Computed values

At the HSEsol level, the (100) Ca2Zn3 surface (Immm) (slab thickness = 6.6 Å) shows a DOS within ~0.2 eV of E_F of 0.500 states/eV per atom. At the hybrid DFT (HSE06) level, the (100) Ba3Sr2Ca surface (Cmmm) (slab thickness = 16.6 Å) (remark: doubtful) shows a DOS within ~0.2 eV of E_F of 1.086 states/eV per atom. At the DFT (PBEsol) level, L12 NbRu3 shows a DOS within ~0.2 eV of E_F of 1.067 states/eV per atom and a mean Fermi velocity ⟨v_F⟩ of 4.977 10⁵ m/s. According to r²SCAN+D3(BJ), a freestanding sheet of TiV2Se6 (C2/m) (layer count 2) has a DOS within ~0.2 eV of E_F of 0.294 states/eV per atom, a spin polarization P close to the Fermi level of 65.37 % and a largest on-site spin moment of 1.351 μB. At the DFT (PBEsol) level, the (100) TiTaNb surface (I4mm) (slab thickness = 6.5 Å) (remark: doubtful: the cells may differ in a second way, such as a distortion that only some of them made, so their differences needn't come from the stated change) shows a DOS within ~0.2 eV of E_F of 1.200 states/eV per atom. At the hybrid DFT (HSE06) level, the (100) Mg2Au2Ag surface (P4/mbm) (slab thickness = 11.2 Å) shows a DOS within ~0.2 eV of E_F of 0.328 states/eV per atom. According to MS-B86bl, the (100) surface of PtTe5 (Cmmm) (4.1 Å film) (remark: doubtful) has a DOS within ~0.2 eV of E_F of 0.621 states/eV per atom. At the hybrid DFT (HSE06) level, the (001) surface of Cu2InSn (Pmmn) (14.3 Å film) shows a DOS within ~0.2 eV of E_F of 0.305 states/eV per atom. At the hybrid DFT (HSE06) level, the (100) V4Mo5 surface (I4/mmm) (slab thickness = 9.1 Å) shows a DOS within ~0.2 eV of E_F of 0.847 states/eV per atom. At the DFT (PBEsol) level, the (110) AuSn4 surface (I41/a) (slab thickness = 8.8 Å) shows a DOS within ~0.2 eV of E_F of 0.451 states/eV per atom. At the DFT-LDA level, the (10-10) Y3PtAl3Ge2 surface (P-62m) (slab thickness = 6.0 Å) shows a DOS within ~0.2 eV of E_F of 0.341 states/eV per atom. According to DFT-LDA, the (10-10) surface of Ti3Ni3GeSi2 (P-62m) (21.0 Å film) has a DOS within ~0.2 eV of E_F of 0.712 states/eV per atom.